{"formula": "SiH2(NHtBu)2 adsorbed on Si(111), with one H on each top Si atom", "case": "coverage 0.65 per nm², intact", "xc": "r²SCAN+rVV10", "adsorbate charge state from Bader charge analysis (net charge, electron gain negative) [e]": 0.00, "change in vacuum level on adsorption [eV]": -0.26}